{"compound": "bare r-SnO2(110) (r = rutile)", "system": "reaction Sn(HCOO)3* + HCOOH(g) → Sn(HCOO)4* + H* (on O) at a top Sn atom (originally bonded to 5 O), 1.29 nm² cell", "method": "r2SCAN+rVV10", "remark": "not checked against measurements; a state may be metastable; sensitive to the slab's thickness; the last uptake includes an O atom's return to its site", "reaction energy of the ligand's uptake [eV]": -0.04}